Ru54Ta36C10 in amorphous form, liquid-quenched
functional: LDA on PBEsol geometries
remark: a learned potential made the glass
DOS at the Fermi level: 0.75 states/(eV atom)

NiSi (space group Pnma), randomly placed S atoms on Si sites, 6.2 per 100 lattice sites, or 12% of the Si sites
functional: DFT (PBEsol)
N(E_F): 0.36 states/(eV atom)